Computed values

The (110) face of RhSn<sub>2</sub> (Fm-3m, #225) (slab thickness = 11.2 Å) was studied in PBEsol, where its surface energy equals 1.0 J/m2.

Within PET-MAD-S 1.6 (machine-learned potential), the (010) face of Al<sub>3</sub>As<sub>5</sub>In<sub>2</sub> (Cm, #8) (slab thickness = 4.1 Å) is found to have a surface energy of 0.6 J/m2.

Within MACE-MPA-0 (machine-learned potential), the (100) face of Ir<sub>2</sub>LaSbSn (P4/nmm, #129) (slab thickness = 6.6 Å) (remark: doubtful: the cell's symmetry or starting geometry may have kept it from a lower structure) is found to have a surface energy of 1.0 J/m2.

The (010) surface of RhNiCu2 (C2/m) (7.7 Å film) was studied in BLYP (remark: doubtful: it includes the strain energy of another functional's geometry), where its surface energy equals 1.6 J/m2.

The (11-20) face of BrCa<sub>2</sub>H<sub>3</sub> (P-3m1, #164) (slab thickness = 11.6 Å) was studied in HSE06, where its surface energy equals 0.5 J/m2.

The (11-20) face of InSe<sub>2</sub>Y (R3m, #160) (slab thickness = 8.1 Å) was studied in HISS (remark: doubtful: it includes the strain energy of another functional's geometry), where its surface energy equals 0.5 J/m2.

The (110) face of Br<sub>3</sub>CsIn (Fm-3m, #225) (slab thickness = 8.0 Å) was studied in PET-OMat-S (machine-learned potential), where its surface energy equals 0.1 J/m2.

The (100) face of InPt<sub>2</sub>Sr<sub>2</sub> (C2/c, #15) (slab thickness = 9.9 Å) was studied in PBEsol, where its surface energy equals 0.9 J/m2.